Simulation summary

With ωB97X-D3(BJ), we obtain for gaseous Nb(NH2)4⁻ (triplet, anion of: tetraamidoniobium) (remark: a ground state's spin is unsure; the ion is at best metastable) a niobium–nitrogen distance (centre to ligand) of 2.084 Å, a minimum N-Nb-N angle of 95 degrees and a maximum N–Nb–N valence angle of 147 degrees.
With rev-vdW-DF2 with HSE06 band edges, we obtain for Co_Cd in zinc-blende CdS in F-43m (with the pure elements as reservoirs) (remark: not checked against measurements) a formation energy (E_F = E_g/2) of 1.31 eV and an equilibrium charge state for a mid-gap Fermi level of 0.00 e.
With r2SCAN, we obtain for interstitial Al in wurtzite GaN in P63mc (in the lowest form on its migration path) (remark: not checked against measurements) a V_rel (q = +3, E_F = VBM) of 13.1 Å3 and a charge-state +3 relaxation volume, Fermi level pinned to the conduction band edge of 30.3 Å3.
Calculations on nucleophilic cleavage of the Ge–H bond in GeH(GeH3)2–H (a cluster model for Ge) by the F⁻ anion in aqueous media (6 further explicit waters, etchant at 1 mol/L, direct path with no adduct) with ωB97M-V/C-PCM//B3LYP-D4 (remark: this method missed its lab check; ωB97M-V's barriers for Ge and SiGe are far above those from measured etch rates) yield an effective activation Gibbs energy at 25 °C (maximum rise above the lowest preceding minimum, reactants included) of 167.4 kJ/mol and a log10(k_Eyring/s⁻¹) per bond at 25 °C with 1 mol/L etchant of -16.5.
Calculations on the reaction Ru(chd)(CO)3 → C9H7O3Ru* + H* (by C-H scission, on the surface's metal atoms; Ru(chd)(CO)3 = tricarbonyl(1,3-cyclohexadiene)ruthenium) at a full inhibitor layer of acetylacetone (enol) (bound by Hacac → C5H7O2* + ½ H2; 3.4 per nm²) on TiN(100) (clean surface) (1.78 nm² cell, gas at 10 Pa) with transition-state theory on optB88-vdW//r2SCAN+rVV10 (remark: not checked against measurements; from a constrained structure, not a true saddle; its electronic state is in doubt; with estimated vibrations) yield a log10 of the first-order rate constant for reaction of the adsorbed species, in s⁻¹, at 250 °C of -36.8.
Calculations on initially bare Cu(111), after adsorbing 13.7 H per nm² (0.66 nm² cell) with r2SCAN+rVV10 (remark: this method missed its lab check on level shifts) yield a Φ of 4.97 eV and a change in work function from the unmodified surface of 0.02 eV.
With r2SCAN, we obtain for an In atom (neighbours O at 2.13, 2.16, 2.20, 2.21, 2.23 and 2.36 Å; nearest metal Ga at 3.16 Å; 2.63 Å from the defect) at interstitial H (charge 0; as H on metal; nearest metals Ga at 1.9 Å, In at 2.4 Å, In at 2.5 Å, In at 2.6 Å and Ga at 2.9 Å) in amorphous mixed oxide of indium, gallium and zinc in the atomic proportions 3:2:1 (remark: a learned potential made the glass; this method's Ga and In couplings were 30 to 70% too small in two measured radicals; the isotropic part lacks core polarization; this form is never the stable one in HSE06) an isotropic hyperfine interaction with the indium-115 nucleus of -44.9 MHz, a principal value of A(¹¹⁵In) with the smallest magnitude of -42.8 MHz, an intermediate-magnitude principal value of the ¹¹⁵In hyperfine tensor of -44.4 MHz and a ¹¹⁵In hyperfine interaction along the principal axis of strongest coupling of -47.4 MHz.
Calculations on the gas-phase oxidative addition Ir(CH2CHCH2)(CO)2 + Si2H6 → Ir(CH2CHCH2)(SiH3)2(CO)2 with PW6B95-D3(BJ)//ωB97X-D3(BJ) (remark: the same calculation in ωB97M-V missed its lab check on transition metals' reaction enthalpies) yield a molar reaction enthalpy Δ_rH at T = 298 K of -104.0 kJ/mol.
Calculations on P_Ge in α-GeSe in Pnma (with the pure elements as reservoirs) with r2SCAN+rVV10 with HSE06 band edges (remark: not checked against measurements) yield a formation energy (E_F = E_g/2) of 1.13 eV and an equilibrium charge state for a mid-gap Fermi level of 1 e.
With r2SCAN-D4//ωB97X-D3(BJ), we obtain for the gas-phase dissociative ionization e⁻ + Ta(NtBu)H → Ta(NtBu) + H⁺ + 2 e⁻ (remark: not checked against measurements; a ground state's spin is unsure; lacks the spin-orbit correction) a thermodynamic energy threshold E_thr at 0 K of 16.57 eV.
With PBEsol on r2SCAN+rVV10 geometries, we obtain for a shorted capacitor of wurtzite Al0.67Sc0.33N (0001) between Rh(110) electrodes (8 cation planes thick, ordered alloy with zigzag chains of the rarer cation, fcc Rh strained to fit the film, abrupt single-domain model) (remark: the same calculation in HSE06 missed its lab check; the electrode is strained by up to 5.0%) an E_C − E_F at the interface that the polarisation points away from of 1.59 eV, a φ_Bn at the interface where P points from the film into the electrode of 0.77 eV, a hole barrier Φ_h at the interface with negative bound polarization charge of 0.96 eV and a depth of the valence-band maximum below the electrode Fermi level (P toward the interface) of 1.79 eV.
Calculations on thermal ALD of Al3Ti on Al-terminated Al3Ti(110) from TiI4, then Al(N(CH3)2)3, then H2 (doses: 10 Pa for 2 s then 100 Pa for 10 s then 100 Pa for 10 s, with 5 s purges) with a mean-field microkinetic model on optB88-vdW//rev-vdW-DF2 (worse than guessing on published processes) (remark: this model missed its lab check; saturation is unsure, as dense layers rebuild the surface; etching, with solid C favoured; that may be false, as this functional puts deposition too far uphill; the amount may depend on the film's assumed reach) yield a net GPC (Al, 400 °C) of -11 atoms/nm² and a net GPC (Ti, 400 °C) of -3.8 atoms/nm².
With scalar-relativistic r2SCAN, we obtain for a neutral Rb atom interacting with a neutral Sb atom in vacuum (lowest electronic state found, the interaction energy over the bare nuclei's repulsion) (remark: not checked against measurements) a screening function of the repulsive pair potential at 2.2 Å of 0.000243, a screening function of the repulsive pair potential at 2.4 Å of 0.000124, a screening function of the repulsive pair potential at 2.6 Å of 1.48e-05, a screening function of the repulsive pair potential at 2.8 Å of -5.27e-05 and a screening function of the repulsive pair potential at 3 Å of -9.92e-05.
Calculations on one H2 molecule in Si2N2O in the amorphous state (at one cell's lowest site, centred 2.46 Å from the nearest atom of the undisturbed glass, closest contact H to O 2.21 Å, at rest) with r2SCAN+rVV10 (remark: a learned potential made the glass) yield a highest harmonic frequency of the guest (host atoms fixed) of 4330 cm^-1, a 2nd highest harmonic vibrational wavenumber of the guest in the rigid glass of 580 cm^-1, a rigid-host harmonic frequency ω of guest mode 3 (in descending order of frequency) of 520 cm^-1, a harmonic vibrational frequency of the guest's 4th highest mode with the glass atoms frozen of 450 cm^-1, a harmonic vibrational frequency of the guest's 5th highest mode with the glass atoms frozen of 340 cm^-1 and a harmonic vibrational frequency of the guest's 6th highest mode with the glass atoms frozen of 200 cm^-1.
Calculations on a surface Ti atom (bonded to 8 Si, and to O of the adsorbate; 0.1 Å above the adsorbate-free surface's top heavy atom) beside intact adsorbed O2 on bare TiSi2 (001) substrate (C54 phase) (coverage 0.64 per nm²) with r2SCAN ΔSCF on r2SCAN+rVV10 geometries (remark: its lab check passed, but had no case like this; the thin slab distorts; the surface is metastable, as it has a lower form; at best metastable, as a reacted form is lower) yield a Ti 2p3/2 chemical shift referenced to the substrate's own Ti 2p3/2 line of 0.84 eV, an initial-state component of the Ti 2p3/2 binding energy shift with respect to the substrate line of 1.10 eV and a final-state component of the Ti 2p3/2 CLS (referenced to the substrate line) of -0.26 eV.
With LAK with a full core hole on r2SCAN geometries, we obtain for an O atom (neighbours Zn at 2.00 Å (which has 4 O), Zn at 2.01 Å (4 O), In at 2.09 Å (5 O), In at 2.25 Å (6 O)) in amorphous In-Zn oxide (In:Zn = 1:1) (defect-free, quenched sample 4, 1 eV broadening, energy scale calibrated to ZnO's measured peak) (remark: not checked against measurements; a learned potential made the glass) a σ_peak (O K-edge absorption, 1st of 2 peaks) of 0.98 Mb and a σ_peak (O K-edge, 2nd of 2 peaks) of 0.87 Mb.